Calculated properties

| Crystal | Symmetry | Theory | Result |
|---|---|---|---|
| wurtzite-stannite Cu2CdSiSe4 | - | r2SCAN+rVV10 | equilibrium crystal shape (ECS) flatness 1.44; Wulff area fraction of the main facet family 42 %; weighted surface energy of the Wulff shape 0.45 J m⁻²; formation energy of a 5 nm nanoparticle -0.371 eV per atom |
| Sc4TiN4 | R-3m, rhombohedral | r2SCAN | equilibrium crystal shape (ECS) flatness 1.032 |